formula, space group, case, functional, remark, mean electron effective mass [m_e]
K2Li4BiAs, Pmm2, -, rSCAN, -, 0.19
Na₃Ba₃AsSb₂, #189, -, MS1, -, 0.27
Ag2InF5, Immm, -, r2SCAN, -, 0.49
ordered Mg₀.₄Zn₀.₆S₀.₂Se₀.₈, #8, -, LDA, -, 0.13
gallium vanadate (GaVO₄), #13, -, PBEsol, -, 1.48
ordered Ba₀.₅Sr₀.₅Nb₂O₆, #10, -, mTASK, -, 0.86
CaB₂ZrO₆, #167, -, PBEsol, -, 1.93
Ca₄Cl₃FAt₄, #121, -, mBEEF, -, 0.30
Ba₂BO₃Br, #150, -, LDA, -, 0.49
AgN2Te, P-1, -, r2SCAN+D3(BJ), -, 0.80
Mg2FeH6, Fm-3m, at 20 GPa, LDA, -, 0.87
copper yttrium telluride (CuYTe₂), #160, -, rVV10, doubtful: the gap is so narrow that the bands may be inverted, 1.02
magnesium zinc mercury oxide (MgZn₃Hg₂O₆), #6, -, PBEsol, -, 0.26
cesium potassium copper arsenide (Cs₂KCu₃As₂), #166, -, r2SCAN, -, 0.63
Bi₂TlO₄F, #12, -, r2SCAN, -, 0.59
indium bismuth sulfide (InBiS₄), #13, -, AK13, -, 0.34
cadmium zinc sulfide (Cd₃Zn₄S₇), #160, -, r2SCAN, -, 0.18
Li2ZrCl6, R-3, -, rVV10, doubtful, 3.29
In₃P₂As, #21, -, r2SCAN+SOC, -, 0.05
hafnium niobium tungsten oxide (HfNb₂WO₁₀), #99, -, r2SCAN, -, 0.91
barium scandium copper telluride (BaScCuTe₃), #63, -, r2SCAN, -, 0.58
NaCl-type cesium fluoride, -, "+2.25% (001) biaxial strain, out-of-plane dimension fixed", r2SCAN+SOC, -, 0.43
yttrium aluminum vanadium oxide (YAlV₂O₈), #82, -, PBEsol, doubtful, 3.16
Al₇P₂As₄Sb, #160, -, r2SCAN, -, 0.33
CaSn2S3, P-3m1, -, LDA, doubtful: the gap is so narrow that the bands may be inverted, 0.17
potassium gold copper telluride (K₂AuCuTe₂), #12, -, PBEsol, -, 0.31
ScAsS₂, #1, -, MGGAC, -, 0.88
intermetallic NbMnFeSn, #216, -, SCAN, -, 0.37
InSiS3, P-31m, -, LDA, -, 0.18
rubidium magnesium thallium fluoride (RbMgTlF₄), #107, -, mBEEF, -, 0.67
Al6P3As2Sb, P3m1, -, HSE06, -, 0.36
Cd6S5Se, R3m, -, r2SCAN, -, 0.14